compound, symmetry, system, experimental value, method, result
rhombohedral SrCo4O8, "R-3m, rhombohedral", -, -, HSE06, theoretical band gap 2.03 eV
monoclinic TiNb5C6, "C2/m, monoclinic", (131) facet, -, the study of adsorption in HSE06 (starting from r2SCAN's structures), adsorption energy of O by HSE06 0.265 eV
rhombohedral Y3Hf5N8, "R-3m, rhombohedral", -, -, r2SCAN, net moment 0.00 μB per atom
monoclinic K3Ca2SbO6, "C2/m, monoclinic", -, -, G0W0@r2SCAN, theoretical band gap by G0W0 5.46 eV
monoclinic MnZn13, "C2/m, monoclinic", (20-1) facet, -, r2SCAN, work function 4.15 eV
hexagonal Sc2GeN, "P6_3/mmc, hexagonal", point defect Ne_i, -, PBEsol, binding energy of one added Ne atom -3.56 eV; volume that one added Ne atom takes up 14.3 Å³; change of the cell's net moment with one Ne atom added 0.00 μB
cubic Sm3Au3Bi4, "I-43d, cubic", -, -, HSE06+D3, volume 24.8 Å³ per atom
orthorhombic Mg2Pt3In, "Cmmm, orthorhombic", -, -, r2SCAN, density 12.81 g/cm³; energy above competing phases 7 meV/atom; cohesive energy 4.62 eV/atom; states at Fermi level 0.20 per eV per atom
hexagonal Sc2MgO, "P6_3/mmc, hexagonal", (20-23) facet, -, r2SCAN+rVV10, surface energy 1.35 J/m²
orthorhombic CuAsSe, "Pbcn, orthorhombic", -, "density = 5.5 g/cm³ (single crystal, measured density)", r2SCAN, density 5.62 g/cm³; energy above competing phases -30 meV/atom; cohesive energy 3.27 eV/atom
hexagonal Sc4AlN3, "P6_3/mmc, hexagonal", -, -, r2SCAN+rVV10, shear modulus 113 GPa; Young's modulus 271 GPa
tetragonal KSrNb2O6, "P4/mmm, tetragonal", -, -, r2SCAN+rVV10, bulk modulus 199 GPa
trigonal YRu2O6, "P-31m, trigonal", -, -, r2SCAN, energy of formation -1.89 eV per atom
orthorhombic CrMnB3, "Cmcm, orthorhombic", -, -, r2SCAN, density 5.75 g/cm³; energy above competing phases 79 meV/atom; cohesive energy 5.38 eV/atom; states at Fermi level 0.45 per eV per atom
monoclinic CuAlSeS, "Cc, monoclinic", (110) facet, -, r2SCAN, surface energy 0.53 J/m²
monoclinic MgBe2Se3, "Cc, monoclinic", -, -, r2SCAN, density 3.88 g/cm³; energy above competing phases 49 meV/atom; cohesive energy 3.89 eV/atom